Simulation summary

With HSE06-D3//r²SCAN+rVV10, we obtain for the F₂ adsorption complex on an amorphous SiO₂ surface carrying Si-CH₃ groups (4.1 groups/nm²) (coverage 0.69 per nm², reacted: split into F (on Si) and CH3F (with CH3 from the surface, unbound), 1 F-F bond opened) (remark: not checked against measurements; one small patch, and a learned potential made the glass; other products may be lower) a ΔE_ads, reactive, from the gas phase (exothermic < 0) of -6.39 eV.
With optB88-vdW//r²SCAN+rVV10, we obtain for tetrakis(dimethylamido)hafnium adsorbed on a full inhibitor layer of 2,2,6,6-tetramethyl-3,5-heptanedione (enol) (bound by Hthd → C11H19O2* + ½ H2; 1.3 per nm²) on bare copper(111) (slab cell with a surface area of 1.48 nm²) (remark: not checked against measurements; the inhibitors move aside, over an unknown barrier) an energy change on adsorption of the intact molecule (negative if bound) of -1.29 eV.
With ωB97M-V/SMD//B3LYP-D4 with no outer waters, we obtain for the solution equilibrium F^- + [V(H₂O)₆]^3+ <=> [VF(H₂O)₅]^2+ + H₂O with water as the solvent (remark: this method missed its lab check; the method's mean absolute error on like measurements is 8.1 log units) a decadic logarithm of the complexation constant at 25 °C of 26.0 and a standard free energy of reaction (ΔG°_r, 25 °C) of -148.2 kJ mol⁻¹.
With optB88-vdW//rev-vdW-DF2, we obtain for SiI adsorbed on Si-terminated CoSi2(111) (remark: the same calculation in rev-vdW-DF2 missed its lab check) a formation energy referenced to gas-phase SiH₄, HI and H₂ of -1.34 eV.
Calculations on vacancy-compensated Be-doped wurtzite AlN (Be on 12.5% of cation sites, vacancies on 4.17% of N sites) (cell and ions relaxed to zero stress, single Al₄₂Be₆N₄₆ SQS cell) with LDA (remark: the same calculation in r2SCAN+rVV10 missed its lab check) yield a kt² of 8.1 %.
Calculations on La on Ti's site in rhombohedral BaTiO3 [R3m] with r2SCAN yield a number of unpaired electrons per defect of charge 0 of 1 and a number of unpaired electrons per defect of charge -1 of 0.0.
Calculations on the gas-phase dissociative ionization e⁻ + ZnMe(CF3) → ZnMe⁺ + CF3 + 2 e⁻ with r²SCAN-D4//ωB97X-D3(BJ) (remark: not checked against measurements) yield a thermochemical reaction threshold ΔE(0 K) of 10.43 eV.
With r²SCAN+rVV10, we obtain for a slab model of the tetragonal ZrO₂ (101) surface (P42/nmc, free-standing, 5 cation layers) (3 adsorbed NH₃ per face per 45 Å² surface unit cell, indices based on a 3.6 × 3.6 × 5.2 Å unit cell) (remark: not checked against measurements) a polymorph energy of the bulk from which the slab was cut, measured from the monoclinic (P21/c) bulk of 60.9 meV per cation.
Calculations on the aqueous equilibrium [Ce(H2O)8]³⁺ + H2O ⇌ [Ce(OH)(H2O)8]²⁺ + H⁺ with PBE0-D3(BJ)/SMD//B3LYP-D4 with 12 explicit outer waters (remark: the same calculation in ωB97M-V/SMD missed its lab check; the method's mean absolute error on like measurements is 2.2 log units) yield a pK_a at 25 °C of 8.4.
Calculations on an O atom (bonded to 1 In, 1 Ga and 1 Zn at 1.84 to 2.11 Å) in reduced-density amorphous InGaZnO₄ (ρ = 5.24 g cm⁻³) (sample 1, generated by quenching, no defect introduced) with HSE06 on r²SCAN geometries (remark: such values missed their lab check; a learned potential made the glass) yield a ¹⁷O quadrupolar coupling constant C_Q of 5.00 MHz.
Calculations on the gas-phase dissociation Ir(NH3) → Ir + NH3 with ωB97M-V//ωB97X-D3(BJ) (remark: not checked against measurements) yield a bond strength (BDE, 0 K) of 0.99 eV.
With HSE06, we obtain for wurtzite Al0.67Sc0.33N with Lu on 16.7% of the cation sites (stress-free, one quasi-random Al24Sc16Lu8N48 cell) (remark: the same calculation in r2SCAN+rVV10 missed its lab check) an optical dielectric constant normal to the c-axis of 5.02 and a high-frequency dielectric constant parallel to the c axis of 5.26.
With r²SCAN ΔSCF, we obtain for C_As in gallium arsenide (GaAs) (charge -1, atom: Ga with 1 C at 2.05 Å and 3 As at 2.52 Å, 2.0 Å from the defect) (remark: such values missed their lab check, which had only other elements; one k-point can split like atoms by about 0.3 eV) a Ga 2p core-level binding energy shift from the defect-free crystal of -0.32 eV, a Ga 2p BE shift due to initial-state effects, relative to the perfect lattice of -0.40 eV and a final-state contribution to the Ga 2p core-level shift relative to the perfect crystal of 0.08 eV.
With HSE06 on r²SCAN geometries, we obtain for an O atom (bonded to 2 In and 1 Ga; 3.49 Å from the defect) at interstitial H (charge -1; as a hydroxyl; nearest metals Ga at 2.4 Å, Ga at 2.4 Å, Ga at 2.6 Å, In at 2.9 Å and In at 3.1 Å) in amorphous indium gallium oxide with an atomic In:Ga ratio of 1:1 (remark: such values missed their lab check; a learned potential made the glass; it may ionize in a larger cell; metals trap two of the electrons, and in HSE06 such forms are almost never as stable as charge +1; includes a lasting rearrangement of the glass) a ¹⁷O quadrupolar coupling constant C_Q of 5.77 MHz.
Calculations on the gas-phase reaction Mo(CO)5 + Si(OH)2(OSiH3)2 → MoH(OSi(OH)(OSiH3)2)(CO)5 (second reactant: a molecular model of a geminal silanol; surface modeled: silica) with ωB97X-D3(BJ) yield a S(TS) − S(separated reactants) at 298 K and 1 bar on the singlet spin surface of -189.9 J/(mol K) and a ZPE correction to the singlet barrier height measured from the isolated reactants of -9.6 kJ mol⁻¹.
With r2SCAN, we obtain for an O atom (bonded to 3 Ga; 3.54 Å from the defect) at an O vacancy (charge 0; the missing O was bonded to 3 Ga; nearest metals Ga at 1.4 Å, Ga at 1.6 Å, Ga at 2.1 Å, Ga at 3.0 Å and Ga at 3.4 Å) in amorphous Ga2O3 (remark: not checked against measurements; a learned potential made the glass; with the core hole its sign may differ) an O 1s binding energy shift in the initial-state approximation, relative to the O mean in the pristine film of -0.31 eV and an initial-state oxygen 1s core-electron binding energy minus that of the same atom without the defect of -0.24 eV.